Simulation summary

compound  case  theory  remark  initial-state contribution to the Ga 1s binding energy shift from the average over Ga atoms in the defect-free film [eV]  Ga 1s binding energy shift in the initial-state approximation, relative to the same atom without the defect [eV]
amorphous InGaZnO4 with a low mass density of 5.53 g cm⁻³  Ga atom (bonded to 4 O; 3.08 Å from the defect) at interstitial H (charge -1; as H on metal; nearest metals Zn at 1.6 Å, Zn at 2.0 Å, Zn at 2.6 Å, Ga at 3.1 Å and Ga at 3.2 Å)  r2SCAN  not checked against measurements; a learned potential made the glass; usually not the lowest form at this charge; without the cell's charged background, about 0.2 eV higher per unit of positive charge; with the core hole its sign may differ  -0.07  -0.04